{"compound": "Au₃NbSe₃Te", "space_group": "R3m", "method": "r2SCAN+D3(BJ)-ATM", "calculated band gap [eV]": 0.92}
{"compound": "Zn₃AsBr₂Cl", "space_group": "Pm", "method": "LDA", "calculated band gap [eV]": 1.01}
{"compound": "Cu2SnSTeSe", "space_group": "P21", "method": "PBE0-1/3+SOC", "calculated band gap [eV]": 1.80}
{"compound": "Mn₂BiSe", "space_group": "C2/m", "method": "LDA", "calculated band gap [eV]": 0.00}
{"compound": "Zr₈CuAgGa₂", "space_group": "P422", "method": "HISS", "calculated band gap [eV]": 0.00}
{"compound": "SrMgZn₂F₈", "space_group": "Cmmm", "system": "(001) biaxial strain, ε = +2.4%", "method": "B1WC", "calculated band gap [eV]": 6.67}
{"compound": "ordered Mg₀.₇₅Hg₀.₂₅Te", "space_group": "P4̄3m", "method": "evGW0@r2SCAN", "calculated band gap [eV]": 2.39}
{"compound": "TaNbAs2O10", "space_group": "Amm2", "method": "PBEsol", "calculated band gap [eV]": 3.18}
{"compound": "Cd₂ZnTe₃", "space_group": "P3m1", "method": "HISS+SOC", "calculated band gap [eV]": 1.58}
{"compound": "VMo₂CrO₆", "space_group": "R3", "system": "pressurized to 2 GPa", "method": "HSE12s", "calculated band gap [eV]": 0.00}
{"compound": "SrNiSn₂Ge", "space_group": "I4mm", "method": "r²SCAN", "calculated band gap [eV]": 0.00}
{"compound": "ordered MoGe₀.₂₅Sn₀.₇₅", "space_group": "P6̄m2", "method": "HSE06", "calculated band gap [eV]": 0.00}
{"compound": "Cs₂LiBiCl₆", "space_group": "Fm3̄m", "method": "B1WC", "calculated band gap [eV]": 4.58}
{"compound": "ordered Ba₀.₅Ca₀.₅S", "space_group": "R3̄m", "system": "+1.6% (0001) biaxial strain, out-of-plane dimension fixed", "method": "LAK", "calculated band gap [eV]": 2.76}
{"compound": "CsTlCu₂Br₃Cl", "space_group": "P1", "system": "(001) biaxial strain, ε = +2.4%", "method": "PBEsol", "calculated band gap [eV]": 2.55}
{"compound": "TaPO", "space_group": "P21/c", "method": "LDA", "calculated band gap [eV]": 0.00}
{"compound": "4H-SiC", "space_group": "P63mc", "system": "+2.4% uniaxial strain along [11-20]", "method": "PBEsol", "calculated band gap [eV]": 1.81, "measured": "unstrained SiC (4H, P63mc): band gap = 3.1 eV (298 K)"}
{"compound": "AlB3N4", "space_group": "P-4m2", "system": "+2.4% biaxial strain in the (001) plane", "method": "LDA", "calculated band gap [eV]": 3.14}
{"compound": "LuGeTe₃", "space_group": "P3̄1m", "method": "HSE06+D3(BJ)", "calculated band gap [eV]": 0.95}
{"compound": "KRhSe₂", "space_group": "R3̄m", "system": "cell parameters taken from RbRhSe₂", "method": "WC", "calculated band gap [eV]": 0.63}
{"compound": "CoCrN2", "space_group": "P63mc", "system": "on the lattice of CoMoN2", "method": "MS-PBEl", "calculated band gap [eV]": 0.00}
{"compound": "Mg₃Nb₂O₈", "space_group": "R3̄m", "method": "OFR2", "calculated band gap [eV]": 4.49}
{"compound": "HfPt", "space_group": "Pmma", "method": "r²SCAN", "calculated band gap [eV]": 0.00}
{"compound": "LaAuZn₂Ga", "space_group": "Imm2", "method": "r²SCAN", "calculated band gap [eV]": 0.00}